a RuIr₄Co₃(1 1 0) slab [P4/mmm] (3.7 Å film) was studied in DFT (PBEsol), where its net magnetic moment equals 0.52 μB/atom.

a Sc₃Ru₂Co(0 1 0) slab [Cmmm] (6.6 Å film) was studied in BEEF-vdW (remark: doubtful: it includes the strain energy of another functional's geometry), where its surface energy equals 2.02 J/m2.